Computed values

HfNiAl in P-62m / DFT-r2SCAN / formation energy -0.67 eV per atom
Hf2MoPd in Fm-3m, O interstitial defect / DFT-r2SCAN / binding energy of one added O atom 2.75 eV / volume that one added O atom takes up 8.1 Å³ / change of the cell's net moment with one O atom added 0.00 μB